First-principles data

1. Zr3Cu3O (space group Fd-3m), interstitial S: r2SCAN volume that one added S atom takes up 14.5 Å³, change of the cell's net moment with one S atom added 0.00 μB